Pd4Au2Zn3 [C2/m]
functional: r2SCAN
calculated fundamental gap including spin–orbit effects: 0.00 eV

Mg5PdAg2 [Pbam]
functional: r2SCAN
volume-normalized absorption cross section of a small nanosphere in water (400–700 nm): 16 μm²/μm³
volume-normalized absorption cross section of a small nanosphere in water (700–1350 nm): 2.8 μm²/μm³